Computed values

Task: estimate the TASK on r2SCAN geometries result for orthorhombic MgZnO₂ (Pmc2₁) doped with Sn at 3.12% of the Zn sites, i.e. 6.6×10²⁰ Sn per cm³ (ordered-alloy model without spin-orbit coupling, periodic arrangement of neutral dopant atoms, undoped bulk r2SCAN cell dimensions) (remark: not checked against measurements).
Answer: calculated mean energy of the Sn s level in the gap (above the valence band edge) 2.11 eV, calculated bottom of the Sn s level in the gap (above the valence band edge) 2.04 eV, calculated top of the Sn s level in the gap (above the valence band edge) 2.13 eV, filling of the Sn s level in the gap 100 % and share on Sn of the Sn s level in the gap 28 %